First-principles data

We ran r2SCAN on the (010) surface of Ti2W [P21/m] (4.5 Å film) and found that its surface energy is 2.26 J/m².
When a neutral Ca-on-Pt antisite in Ca2Pt3Cu [R-3m, #166] (24-atom cell, from the pure elements) is calculated with r2SCAN, the defect formation energy is 2.49 eV.
We ran PBEsol on substitutional Co on the Ni site in FePt2Ni [P4/mmm, #123] (1 in 8) and found that its lattice constant a is 3.807 Å, its lattice constant c is 3.642 Å, its mean distance from the doped site to its 12 nearest neighbours is 2.649 Å and its change in volume per atom is 0.003 %.
We ran r2SCAN on the (110) surface of Ba3LaAg4 [P4/mmm] (11.1 Å film) and found that its mean distance to the nearest neighbour is 3.238 Å, its distance between the film's outermost nuclei is 9.090 Å and its shortest distance between two atoms is 3.043 Å.